Calculated properties

Q: What does r2SCAN give for Ca2ScPt4Al3 (P-4m2)?
A: The Im ε_inter at ħω = 0.5 eV is 84, the Im ε_inter at ħω = 0.75 eV is 56, the Im ε_inter at ħω = 1 eV is 37, the Im ε_inter at ħω = 1.25 eV is 28, the Im ε_inter at ħω = 1.5 eV is 24 and the Im ε_inter at ħω = 2 eV is 11.

Task: estimate the r2SCAN result for LaRh4Ir2 (I4/mmm).
Answer: electron occupation of the 5d subshell per lanthanum atom 2.2, occupied La 5d band center relative to the Fermi level -3.04 eV, electron occupation of the 4f subshell per lanthanum atom 0.3, occupied La 4f band center relative to the Fermi level -2.02 eV, electron occupation of the 4d subshell per rhodium atom 8.2 and occupied Rh 4d band center relative to the Fermi level -2.66 eV

Task: estimate the r2SCAN result for CuZnP2O7 (P-1).
Answer: electron effective mass m_n* (density of states) 15 m0, N_C (300 K) 1.5e+21 cm^-3, separation between the lowest conduction band and the next one of the same spin 0.02 eV, effective mass of a hole (m*_h) 7.9 m0, m*_DOS,h 7.1 m0 and effective density of states in the valence band at 300 K 4.7e+20 cm^-3

Q: What does r2SCAN give for NbSbO4 (Cm)?
A: The nearest-neighbour bond length d(Nb–O) is 1.78 Å and the nearest-neighbour bond length d(Sb–O) is 1.98 Å.